When Mg2Sn0.75Ge0.25 (alloy, Fm-3m) is measured, the electron mass is 3.5 m_e (polycrystal, 298 K, density-of-states, Sb-doped n-type, Seebeck and Hall). DFT-r2SCAN predicts that ordered Mg2Sn0.75Ge0.25 (space group Pm-3m) has a CBM effective mass of 0.31 m₀.
r²SCAN+rVV10 predicts that FrK2Ag3As2 (francium potassium silver arsenide) (space group R-3m) has a mean atoms-in-molecules (AIM) charge on Fr of 0.71 e, a mean atoms-in-molecules (AIM) charge on K of 0.77 e, a mean atoms-in-molecules (AIM) charge on Ag of -0.13 e and a mean atoms-in-molecules (AIM) charge on As of -0.92 e.